| compound | symmetry | case | method | remark | result |
|---|---|---|---|---|---|
| transition state of the gas-phase reaction Hf(CH3O)(MeCp)2(CH3) + B(OH)(OSiH3)2 → Hf(OB(OSiH3)2)(CH3O)(MeCp)2 + CH4 | - | singlet path; second reactant: a molecular model of boron's hydroxyl; surface modeled: silica | ωB97X-D3(BJ) | another of the model's groups binds in the highest saddle, which may lie too low | Hf-C distance (breaking bond) 2.49 Å; Hf-C Mayer bond order (breaking bond) 0.77; H-O distance (breaking bond) 1.16 Å; H-O Mayer bond order (breaking bond) 0.43; Hf-O distance (forming bond) 2.13 Å; Hf-O Mayer bond order (forming bond) 0.67 |
| HCOOH_ads on rhodium (100) | - | - | RPBE//rev-vdW-DF2 | the same calculation in rev-vdW-DF2 missed its lab check | adsorption energy (negative if bound) -0.17 eV; formation energy (against H2O(g), CH4(g) and H2(g)) 1.97 eV |
| CdSe | F4̄3m | under (111)[112̄] shear, all other stress components relaxed | r2SCAN | - | lowest phonon frequency (over a small supercell's wavevectors without the translations, negative if imaginary, at 42% shear strain) 0.58 THz |
| IrSi | Pnma | K migration by the vacancy mechanism, on Si's site, paired with a vacancy of Si, axes b < a < c | r2SCAN | this method missed its lab check; the whole cell distorts, so it may depend on the cell's size; may not be converged with the cell's size; an upper bound | activation energy of diffusion at a fixed vacancy concentration 0.24 eV |
| second intermediate in the aqueous cleavage of the Si-Si bond of SiF3-Si(SiH3)2GeH3 (a cluster model of SiGe) by HF2⁻ | - | 3 further explicit waters, etchant at 1 mol/L, associative path; at this point: adduct | B3LYP-D4/C-PCM | - | Si-Si distance (bond to the leaving group) 2.412 Å |
| h-BN | - | carbon–vacancy complex (CN–VN), at the measured lattice, charge +1, spin 1/2, about Cs symmetry, nucleus: N with 3 B at 1.41 to 1.49 Å, 2.5 Å from the atom with the most spin | HSE06 | - | net p spin on the atom (in its PAW sphere) 0.040 electrons |
| Si(100)-(2×1), with one H on each dimer atom | - | reaction Si-H* + Ge(OEt)4 → Si-Ge(OEt)3* + EtOH (ligand exchange on a hydrogen-ended surface), 1.18 nm² cell | transition-state theory on HSE06-D3(BJ)//r²SCAN+rVV10 with a ωB97M-V cluster correction | not checked against measurements; crowded by its periodic images | log10 of the rate constant of crossing the barrier in s⁻¹ (from the adsorbed state, 100 °C) -9.6; log10 of the rate constant of crossing the barrier in s⁻¹ (from the adsorbed state, 200 °C) -4.8; log10 of the rate constant of crossing the barrier in s⁻¹ (from the adsorbed state, 300 °C) -1.7; log10 of the rate constant of crossing the barrier in s⁻¹ (from the adsorbed state, 400 °C) 0.4 |
| bare Ge(100) p(2×2) surface with tilted dimers | - | surface Ge atom (bonded to 3 Ge, and to Zn of the adsorbate; 0.4 Å below the adsorbate-free surface's top heavy atom; one of 2 alike) beside the adsorbed product of the step ZnEt* → Zn* + Et* (earlier: ZnEt2 dissociates at its bond to Et), coverage 0.78 × 10¹⁴ cm⁻² | r²SCAN ΔSCF on r²SCAN+rVV10 geometries | its lab check passed, but had no case like this; a 3p hole stands in for the 3d one; the product may have lower forms | core-level Ge 3d5/2 binding energy (from the vacuum level of the adsorbate-free surface, calibrated to one measured line) 33.58 eV; core-level Ge 3d5/2 binding-energy shift (relative to the substrate's own line) -0.22 eV; initial-state part of the Ge 3d5/2 shift (relative to the substrate's own line) -0.12 eV; final-state (screening) part of the Ge 3d5/2 shift (relative to the substrate's own line) -0.10 eV |